Simulation summary

At the vdW-DF2 level, Fe2VSn (space group Fm-3m) (remark: in its own antiferromagnetic order) shows a net magnetic moment of 0.00 μB per atom.
According to BEEF-vdW, with its ensemble's spread, ε-Cu3Sn (space group Cmcm, orthorhombic) has a formation energy of 0.01 eV per atom. As measured, Cu3Sn (phase not stated) has a formation enthalpy of -0.087 eV/atom (298 K).
According to HSE06+D3, MnBr2 (space group P-3m1, trigonal) (remark: D3 may have made this false) has a lattice constant a of 3.821 Å and a lattice constant c of 6.106 Å. As measured, it has a = 3.869 Å (CdI2 type).
According to r2SCAN+D4, Nowotny–Juza LiZnN has a lattice constant a of 4.846 Å. When LiZnN (F-43m) is measured, a = 4.877 Å (C1_b, ordered).